Calculated properties

Formula  Functional  μD [D]  E_HOMO [eV]  Calculated frontier orbital energy gap [eV]  ZPE [kJ/mol]  Standard entropy S° at 298 K [J/(mol K)]
gaseous O3  PBE0-D3(BJ)  0.54  -9.73  5.27  17.8  238